e + VCl → V+ + Cl- + e (ion-pair production, gas phase) by PBE0-D3(BJ)//ωB97X-D3(BJ) (remark: not checked against measurements) -> thermochemical onset at 0 K 7.52 eV
gas-phase electron-impact dissociative ionization e + SeO2(OH) → SeO2⁺ + OH + 2e by r2SCAN-D4//ωB97X-D3(BJ) (remark: not checked against measurements) -> thermochemical onset at 0 K 12.69 eV
H⁻ + Se(NCO)⁺ ion-pair channel of gas-phase SeH(NCO) under electron impact by r2SCAN-D4//ωB97X-D3(BJ) (remark: not checked against measurements) -> thermochemical onset at 0 K 11.19 eV
the gas-phase dissociative ionization e⁻ + EtCp → C7H8⁺ (SMILES CCC1=CC=C[C]1) + H + 2 e⁻, parent molecule: ethylcyclopentadienyl radical by PBE0-D3(BJ)//ωB97X-D3(BJ) (remark: not checked against measurements; a ground state's spin is unsure) -> thermochemical onset at 0 K 12.70 eV
dissociative (e, 2e) ionisation of an isolated Pd(allyl) molecule into allyl⁺ and atomic palladium by ωB97M-V//ωB97X-D3(BJ) (remark: not checked against measurements; unsure, as CCSD(T) disagrees) -> thermochemical onset at 0 K 9.47 eV
gas-phase ion-pair formation e⁻ + Mo(cod)(CO) → Mo(CO)⁻ + cod⁺ + e⁻, cod: 1,5-cyclooctadiene by r2SCAN-D4//ωB97X-D3(BJ) (remark: not checked against measurements; the double hybrid and the other functionals disagree; a ground state's spin is unsure) -> thermochemical onset at 0 K 10.31 eV
Al(OH)2⁻ formation by electron attachment to gas-phase AlH(OH)2 with loss of a neutral hydrogen atom by B2GP-PLYP-D3(BJ)//ωB97X-D3(BJ) (remark: not checked against measurements) -> thermochemical onset at 0 K 2.25 eV
dissociative electron ionisation of an isolated XeF3 molecule giving neutral XeF2, F⁺ and 2 outgoing electrons by CCSD(T)//ωB97X-D3(BJ) (remark: not checked against measurements) -> thermochemical onset at 0 K 17.35 eV
H⁻ + Rh(PF3)2⁺ ion-pair channel of gas-phase RhH(PF3)2 under electron impact by ωB97M-V//ωB97X-D3(BJ) (remark: not checked against measurements) -> thermochemical onset at 0 K 9.53 eV
gas-phase dissociative ionization e⁻ + MoCl4(OtBu) → MoCl3(OtBu)⁺ + Cl + 2 e⁻ by B2GP-PLYP-D3(BJ)//ωB97X-D3(BJ) (remark: not checked against measurements) -> thermochemical onset at 0 K 10.09 eV
SnClI2⁻ formation by electron attachment to gas-phase SnClI3 with loss of a neutral iodine atom by ωB97M-V//ωB97X-D3(BJ) (remark: not checked against measurements) -> thermochemical onset at 0 K -1.72 eV
the gas-phase ion-pair formation e⁻ + WO2Br → WO2⁺ + Br⁻ + e⁻ by r2SCAN-D4//ωB97X-D3(BJ) (remark: not checked against measurements) -> thermochemical onset at 0 K 9.72 eV
gas-phase dissociative ionization e⁻ + WOCl4(NCMe) → WCl4(NCMe)⁺ + O + 2 e⁻, NCMe: acetonitrile by PBE0-D3(BJ)//ωB97X-D3(BJ) (remark: not checked against measurements) -> thermochemical onset at 0 K 12.88 eV
reaction Sn(SiCl3)Cl3(g) + e⁻ → Sn(SiCl3)Cl2⁺(g) + Cl(g) + 2e⁻ by r2SCAN-D4//ωB97X-D3(BJ) (remark: not checked against measurements) -> thermochemical onset at 0 K 11.38 eV
the gas-phase dissociative electron attachment e⁻ + (CF3)2C=CH2 → (CF3)2CCH⁻ + H, parent molecule: hexafluoroisobutene by r2SCAN-D4//ωB97X-D3(BJ) (remark: not checked against measurements) -> thermochemical onset at 0 K 2.48 eV
gas-phase dipolar dissociation e⁻ + CF3OCH3 → CF3O⁻ + CH3⁺ + e⁻, parent molecule: methyl trifluoromethyl ether by r2SCAN-D4//ωB97X-D3(BJ) (remark: not checked against measurements) -> thermochemical onset at 0 K 9.55 eV
Br⁻ + InClBr⁺ ion-pair channel of gas-phase InClBr2 under electron impact by ωB97M-V//ωB97X-D3(BJ) (remark: not checked against measurements) -> thermochemical onset at 0 K 7.82 eV
gas-phase dissociative ionization e⁻ + AlMe2(PH3) → AlMe(PH3) + CH3⁺ + 2 e⁻ by r2SCAN-D4//ωB97X-D3(BJ) (remark: not checked against measurements) -> thermochemical onset at 0 K 12.52 eV
gas-phase dissociative electron attachment e⁻ + Si2H5(NiPr2) → SiH3SiH2N(CH(CH3)2)CHCH3 + CH3⁻, parent molecule: (diisopropylamino)disilane by r2SCAN-D4//ωB97X-D3(BJ) (remark: not checked against measurements) -> thermochemical onset at 0 K 3.14 eV
gas-phase dissociative electron attachment e⁻ + NsBu2 → CH3CH2CH(CH3)NC(CH3)CH2CH3 + H⁻, parent molecule: di-sec-butylaminyl radical by PBE0-D3(BJ)//ωB97X-D3(BJ) (remark: not checked against measurements) -> thermochemical onset at 0 K 0.69 eV
gas-phase ion-pair formation e⁻ + VCl3(OEt) → VCl2(OEt)⁺ + Cl⁻ + e⁻ by r2SCAN-D4//ωB97X-D3(BJ) (remark: not checked against measurements) -> thermochemical onset at 0 K 7.93 eV
the gas-phase dissociative electron attachment e⁻ + ZnMe(Me-amd) → Zn(Me-amd) + CH3⁻, Me-amd: N,N'-dimethylacetamidinato by B2GP-PLYP-D3(BJ)//ωB97X-D3(BJ) (remark: not checked against measurements) -> thermochemical onset at 0 K 3.13 eV
the gas-phase dissociative ionization e⁻ + SiPhF2 → SiF2 + Ph⁺ + 2 e⁻ by ωB97M-V//ωB97X-D3(BJ) (remark: not checked against measurements) -> thermochemical onset at 0 K 10.10 eV
the gas-phase dissociative ionization e⁻ + Mo(CO)4(OH2) → Mo(CO)3(OH2)⁺ + CO + 2 e⁻ by PBE0-D3(BJ)//ωB97X-D3(BJ) (remark: not checked against measurements) -> thermochemical onset at 0 K 9.02 eV